MACE-MPA-0 (machine-learned potential) gives CaBiS2Br (No. 12) a K0 of 29 GPa.

PET-MAD-S 1.6 (machine-learned potential) predicts that Pb6S2SeTe3 (No. 12) has a K0 of 45 GPa.

PBEsol predicts that Ba2MgS2Br2 (I4/mmm) has a K0 of 40 GPa.

PET-OMAD-S (machine-learned potential) gives YWO4 (No. 65) a K0 of 186 GPa.

PET-OMat-S+D3(BJ) (machine-learned potential) gives In3Al2As3Sb2 (No. 160) a K0 of 53 GPa.

HSE12 predicts that YSc2InN (No. 123) has a K0 of 108 GPa.

B3LYP predicts that AlInGa4P4Sb2 (No. 5) has a K0 of 62 GPa.

PET-OMAD-S (machine-learned potential) gives SnSi3 (No. 187) a K0 of 70 GPa.

PBEsol predicts that ZrTiNSe (No. 160) has a K0 of 172 GPa.

PBEsol gives elpasolite Cs2KAlF6 (Fm-3m) a K0 of 41 GPa.

LDA predicts that AlGaPSb (Cc) has a K0 of 71 GPa.

r²SCAN predicts that YInSi2O7 (No. 5) has a K0 of 153 GPa.

vdW-DF2 predicts that ScAuO2 (No. 166) has a K0 of 125 GPa.

PBEsol predicts that Al2NP (No. 115) has a K0 of 124 GPa.

PBEsol predicts that Al5NP4 (No. 160) has a K0 of 95 GPa.

Stillinger-Weber (force field) predicts that Hg2Zn3S2Te3 (No. 160) has a K0 of 66 GPa.